formula	system	functional	⟨Z*⟩ of Dy [e]	⟨Z*⟩ of Hf [e]	⟨Z*⟩ of Zr [e]	⟨Z*⟩ of O [e]
Dy-doped tetragonal (P42/nmc) Hf0.5Zr0.5O2 with Dy on 6.25% of cation sites and compensating vacancies on 1.56% of O sites	0 GPa, Hf15Zr15Dy2O63 quasirandom supercell, single configuration	r2SCAN+rVV10	4.01	5.28	5.40	-2.67